Computed values

When a trivalent silicon defect bonded to three oxygen atoms near the SiO2/Si(001) interface in model 3 (z = 3.6 Å into amorphous SiO2, with z = 0 at interface 2) is calculated with HSE (remark: one site in one model; one charge is only metastable; this method missed its lab check), the E − Ev of Si for the vertical -1 → 0 transition is 0.52 eV, the relaxation energy after the vertical transition from charge -1 to 0 is 1.34 eV and the mass-weighted structural difference between the equilibrium geometries in charge states 0 and -1 is 2.0 amu^½ Å.